{"formula": "NaK3S2O8", "sg": "P-3m1", "case": "+2.4% biaxial strain in the (10-10) plane, other dimensions held", "xc": "PBE0@PBE", "calculated band gap [eV]": 7.9}
{"formula": "MgZnO2", "sg": "P-4m2", "case": "+2.4% biaxial strain in the (001) plane, other dimensions held", "xc": "HSE06@PBE", "calculated band gap [eV]": 3.4, "experiment": "Mg0.5Zn0.5O (alloy): band gap 4.5 eV (film)"}